DFT results

Sc2GeTe (R-3m), As substituting for Te, 1 in 7
functional: DFT-r2SCAN
substitution energy: 0.43 eV

LaRhPdP₂ (No. 129), (100) face, 6.3 Å slab
functional: DFT (LDA)
vacuum work function: 4.26 eV